Simulation summary

| Compound | Space group | Functional | Result |
|---|---|---|---|
| AgIn3Sn2 | Cmmm | r²SCAN | average Bader volume per Ag atom 21.5 Å³; average Bader volume per In atom 25.7 Å³; average Bader volume per Sn atom 26.7 Å³ |
| ordered K0.5Li0.5NH2SO3 | No. 4 | r²SCAN | average Bader volume per K atom 20.0 Å³; average Bader volume per Li atom 3.1 Å³; average Bader volume per N atom 15.8 Å³; average Bader volume per H atom 3.2 Å³; average Bader volume per S atom 3.9 Å³; average Bader volume per O atom 17.9 Å³ |
| RbAuO2 | No. 63 | r²SCAN | average Bader volume per Rb atom 26.9 Å³; average Bader volume per Au atom 23.2 Å³; average Bader volume per O atom 16.0 Å³ |
| HfNi6Sn | No. 123 | r²SCAN | average Bader volume per Hf atom 11.9 Å³; average Bader volume per Ni atom 12.3 Å³; average Bader volume per Sn atom 14.8 Å³ |
| aluminum monoselenide | No. 160 | r2SCAN+rVV10 | average Bader volume per Al atom 9.5 Å³; average Bader volume per Se atom 37.2 Å³ |
| C4H10N8O6Sr | No. 2 | r2SCAN+rVV10 | average Bader volume per Sr atom 16.6 Å³; average Bader volume per C atom 6.5 Å³; average Bader volume per O atom 16.5 Å³; average Bader volume per N atom 12.7 Å³; average Bader volume per H atom 2.6 Å³ |
| Na3PuI6 | C2 | r2SCAN+U | average Bader volume per Na atom 10.4 Å³; average Bader volume per Pu atom 22.9 Å³; average Bader volume per I atom 56.4 Å³ |
| Y3Mg2Ni2 | No. 65 | r²SCAN | average Bader volume per Y atom 20.1 Å³; average Bader volume per Mg atom 26.5 Å³; average Bader volume per Ni atom 23.4 Å³ |
| SBT | No. 36 | r2SCAN+rVV10 | average Bader volume per Sr atom 14.8 Å³; average Bader volume per Bi atom 25.2 Å³; average Bader volume per Ta atom 9.0 Å³; average Bader volume per O atom 15.6 Å³ |
| La3Y2Au3 | No. 71 | r²SCAN | average Bader volume per La atom 24.6 Å³; average Bader volume per Y atom 25.5 Å³; average Bader volume per Au atom 33.6 Å³ |
| AlSiSe3 | No. 162 | r2SCAN+rVV10 | average Bader volume per Al atom 6.0 Å³; average Bader volume per Si atom 10.4 Å³; average Bader volume per Se atom 32.5 Å³ |
| La4RuSi | No. 15 | r²SCAN | average Bader volume per La atom 28.8 Å³; average Bader volume per Ru atom 26.1 Å³; average Bader volume per Si atom 35.0 Å³ |
| AgAsSe | No. 4 | r²SCAN | average Bader volume per Ag atom 21.4 Å³; average Bader volume per As atom 24.5 Å³; average Bader volume per Se atom 25.9 Å³ |
| KAg2NpBr8 | No. 2 | r2SCAN+U | average Bader volume per K atom 23.8 Å³; average Bader volume per Ag atom 21.2 Å³; average Bader volume per Np atom 19.4 Å³; average Bader volume per Br atom 38.5 Å³ |
| WRh6Pt2 | No. 12 | r²SCAN | average Bader volume per W atom 12.6 Å³; average Bader volume per Rh atom 13.9 Å³; average Bader volume per Pt atom 16.0 Å³ |
| AgNi3O2F6 | No. 164 | r2SCAN+U | average Bader volume per Ag atom 17.1 Å³; average Bader volume per Ni atom 7.8 Å³; average Bader volume per O atom 14.2 Å³; average Bader volume per F atom 13.3 Å³ |
| ScFePd4Ga2 | No. 123 | r²SCAN | average Bader volume per Sc atom 9.8 Å³; average Bader volume per Fe atom 11.0 Å³; average Bader volume per Pd atom 18.1 Å³; average Bader volume per Ga atom 13.4 Å³ |
| La2NiPd | P21/m | r²SCAN | average Bader volume per La atom 23.7 Å³; average Bader volume per Ni atom 22.5 Å³; average Bader volume per Pd atom 26.8 Å³ |
| half-Heusler YNiBi | - | r²SCAN | average Bader volume per Y atom 16.1 Å³; average Bader volume per Ni atom 18.2 Å³; average Bader volume per Bi atom 32.8 Å³ |
| Y5Bi4P | No. 87 | r2SCAN+rVV10 | average Bader volume per Y atom 17.0 Å³; average Bader volume per Bi atom 43.4 Å³; average Bader volume per P atom 35.4 Å³ |
| V14FeRu | No. 123 | r²SCAN | average Bader volume per V atom 12.3 Å³; average Bader volume per Fe atom 15.9 Å³; average Bader volume per Ru atom 19.8 Å³ |
| BaCu6P2 | No. 123 | r²SCAN | average Bader volume per Ba atom 25.8 Å³; average Bader volume per Cu atom 12.4 Å³; average Bader volume per P atom 21.9 Å³ |
| C11H14BrNO3 | P21 | r2SCAN+rVV10 | average Bader volume per C atom 8.3 Å³; average Bader volume per H atom 6.4 Å³; average Bader volume per O atom 14.1 Å³; average Bader volume per N atom 23.4 Å³; average Bader volume per Br atom 37.8 Å³ |
| ordered Hg0.5Zn0.5Te | No. 31 | r2SCAN+rVV10 | average Bader volume per Hg atom 28.8 Å³; average Bader volume per Zn atom 17.3 Å³; average Bader volume per Te atom 39.4 Å³ |
| C5NCl5 | Pc | r2SCAN+rVV10 | average Bader volume per C atom 8.4 Å³; average Bader volume per N atom 14.5 Å³; average Bader volume per Cl atom 28.0 Å³ |
| LaSc5Zn4 | P4/mmm | r²SCAN | average Bader volume per La atom 35.4 Å³; average Bader volume per Sc atom 14.0 Å³; average Bader volume per Zn atom 25.9 Å³ |
| Eu4Bi3 | No. 220 | r2SCAN+rVV10 | average Bader volume per Eu atom 23.0 Å³; average Bader volume per Bi atom 48.0 Å³ |
| Sr3Ca2(PO4)3F | No. 1 | r²SCAN | average Bader volume per Sr atom 16.3 Å³; average Bader volume per Ca atom 12.2 Å³; average Bader volume per P atom 2.8 Å³; average Bader volume per O atom 15.3 Å³; average Bader volume per F atom 17.5 Å³ |
| digallium pentatelluride | No. 12 | r2SCAN+rVV10 | average Bader volume per Ga atom 17.5 Å³; average Bader volume per Te atom 37.8 Å³ |
| ScRhBi2 | No. 129 | r²SCAN | average Bader volume per Sc atom 12.6 Å³; average Bader volume per Rh atom 20.6 Å³; average Bader volume per Bi atom 29.5 Å³ |
| Ag3CrCl8 | No. 21 | r2SCAN+U+rVV10 | average Bader volume per Ag atom 17.1 Å³; average Bader volume per Cr atom 9.1 Å³; average Bader volume per Cl atom 27.3 Å³ |
| C5H4N4O | No. 14 | r2SCAN+rVV10 | average Bader volume per C atom 9.1 Å³; average Bader volume per H atom 4.9 Å³; average Bader volume per O atom 16.0 Å³; average Bader volume per N atom 12.6 Å³ |